We ran r²SCAN on tetragonal Ni$_9$Al$_2$Sb (space group P4/mmm) and found that its electrons per atom (filled shells, Ni 3d) is 8.9, its band centre from the Fermi level (filled shells, Ni 3d) is -2.05 eV, its electrons per atom (filled shells, Al 3p) is 2.4, its band centre from the Fermi level (filled shells, Al 3p) is -4.33 eV, its electrons per atom (filled shells, Sb 5s) is 1.6 and its band centre from the Fermi level (filled shells, Sb 5s) is -10.91 eV.
We ran r²SCAN on orthorhombic SrNi$_2$B$_2$ (space group Cmcm) and found that its absorption of a small sphere in water (400 to 700 nm) is 13 μm²/μm³ and its absorption of a small sphere in water (700 to 1350 nm) is 8.4 μm²/μm³.